DFT results

According to WC, N substituting for O (next to 3 Ga and 1 Ni) in NiGa2O4 (Imma) (1 in 16) (remark: not the ground state; doubtful: it includes the strain energy of another functional's geometry) has a substitutional energy of 2.94 eV.
At the DFT (PBEsol) level, a Pd substitutional on Rh (Pd<sub>Rh</sub>) in RhPt<sub>2</sub> (I4/mmm, No. 139) (1 in 9) shows a near-Fermi-level density of states (DOS, window half-width ≈ 0.4 eV) of 1.579 states/eV per atom.